Compound & Functional & Remark & Standard deviation over samples of the long-range migration barrier from the deepest site, charge +1 [eV] \\
\hline
interstitial H in amorphous In-Ga-Sn-Zn oxide (In:Ga:Sn:Zn = 2:1:1:2) & HISS & a learned potential made the glass; the activation energy is too high, to judge by measurements on In-Ga-Zn oxides & 0.18 \\